DFT results

| Formula | Case | Theory | Remark | Result |
|---|---|---|---|---|
| pristine rutile SnO<sub>2</sub>(110) | surface Sn atom (bonded to 5 O, and to Cl of the adsorbate; 1.3 Å below the adsorbate-free surface's top heavy atom) beside reacted SiMe3Cl (split into C3H9Si (on O) and Cl (on Sn)), adsorption density 0.78 nm⁻² | PBEsol ΔSCF on r2SCAN+rVV10 geometries | its lab check passed, but had no case like this; other products may be lower; less sure, as electrons probably drifted into a level that the hole pulls down | ΔE<sub>B</sub>(Sn 3d5/2) relative to the substrate line 0.21 eV |
| (2×1)-reconstructed Ge(100) surface with each dimer atom capped by one H | Sn atom (in C6H18N3Sn; bonded to 3 N, and to Ge of the surface) of the adsorbed product of the step Ge-H* + Sn(NMe2)4 → Ge-Sn(NMe2)3* + HNMe2, adsorption density 0.78 nm⁻² | PBEsol ΔSCF on r2SCAN+rVV10 geometries | not checked against measurements; the product may have lower forms | Sn 3d5/2 XPS shift relative to Sn bonded to 4 N in tetrakis(dimethylamido)tin vapor -1.36 eV |